Simulation summary

formula; system; method; remark; ε∞,aa; b-axis optical permittivity; high-frequency dielectric constant along c
rock-salt phase of MgO; (001) film at 0% biaxial strain, space group Fm-3m, pseudocubic axes a ≤ b; DFT (PBEsol); the same calculation in PBEsol on the r2SCAN+rVV10 structure missed its lab check; 3.17; 3.17; 3.17
rutile TiO2 with 2 B_Ti and 1 V_O per 16-f.u. cell; lowest-energy configuration found, relaxed to zero stress, space group P1, parent rutile axes with a ≤ b; DFT-LDA; the same calculation in PBEsol on the r2SCAN+rVV10 structure missed its lab check; 6.45; 6.55; 7.20
Al/Ta-substituted SrTiO3 in the perovskite structure (1 Ti-site Al and 1 Ti-site Ta per 4 f.u.); stress-free P4/m structure, most stable ordering found, pseudocubic frame with a ≤ b ≤ c; PBEsol on r2SCAN+rVV10 geometries; this method missed its lab check; 5.28; 5.28; 5.43
superlattice of alternating rutile TiO2 and ZrO2 layers in the (110) orientation; 1 and 1 cation planes in turn, stress-free, space group Pc, the ideal rutile cell's axes a ≤ b; DFT-LDA; the same calculation in PBEsol on the r2SCAN+rVV10 structure missed its lab check; 5.66; 5.66; 6.50
TiO2 in the rutile structure; (100) film at +2% biaxial strain, space group Pnn2, the ideal rutile cell's axes; PBEsol on r2SCAN+rVV10 geometries; this method missed its lab check; 7.30; 7.63; 8.66
CaZrO3 perovskite; P21/m phase, (001) film, biaxial strain of -2%, a ≤ b in pseudocubic notation; DFT-LDA; the same calculation in PBEsol on the r2SCAN+rVV10 structure missed its lab check; 4.73; 4.62; 4.75
La-doped anatase TiO2 with 2 La substituting for Ti and 1 oxygen vacancy per 12 formula units; energetically preferred among sampled configurations, mechanically free, P1 structure, axes a ≤ b of the anatase parent cell; DFT (PBEsol); "the same calculation in PBEsol on the r2SCAN+rVV10 structure missed its lab check; the anatase cell is partly reconstructed"; 5.57; 5.63; 5.33
rutile TiO2 with 2 La for Ti and 1 Mo for Ti in 8 formula units; lowest arrangement found, stress-free, space group P1, the ideal rutile cell's axes a ≤ b; PBEsol on r2SCAN+rVV10 geometries; "this method missed its lab check; the rutile cell is partly reconstructed"; 5.15; 5.07; 5.39